Simulation summary

Calculations on CaAgCuSi2 in I-4m2 with PET-MAD-S 1.6 (machine-learned potential) yield an atomic volume of 17.6 Å^3/atom.
With GGA-PBEsol, we obtain for As4 Mg2 Si1 Sn1 in I-4 (remark: doubtful) an average high-frequency dielectric constant of 11.05 and a long-wavelength index of refraction (isotropic average) of 3.325.